First-principles data

We ran HSE06 ΔSCF on r2SCAN geometries on O_{Se}–Hᵢ in 2H-WSe₂ (P6₃/mmc, No. 194) (2H polytype, at the measured lattice, charge -1, atom: W with 1 O at 2.21 Å and 5 Se at 2.52 to 2.57 Å, 2.2 Å from the defect) (remark: such values missed their lab check, which had only other elements) and found that its W 4f core-level shift relative to the perfect crystal is -0.40 eV.

We ran r2SCAN ΔSCF on W_{In}–V_{Zn} in monoclinic ZnGaInO₄ (P2/m, No. 10) (Ga and Zn ordered in rows, charge +1, on the In site with 6 O at 2.17 to 2.23 Å, atom: W with 7 O at 1.82 to 2.39 Å, part of the defect) (remark: such values missed their lab check, which had only other elements; less sure, as charge may have moved towards the hole) and found that its W 4f binding energy minus that of tungsten substituting for gallium in charge state +3 is -0.76 eV and its core-hole screening contribution to the W 4f binding-energy shift with respect to substitutional W_Ga with charge +3 is -0.11 eV.